Simulation summary

Compound & Symmetry & System & Theory & Energy relative to the unstrained cell [meV/atom] & Mean in-plane stress, positive in tension [GPa] \\
\hline
CsMgF3 & Pm-3m & +2.4% biaxial strain in the (001) plane & PBE & 5.152 & 2.135 \\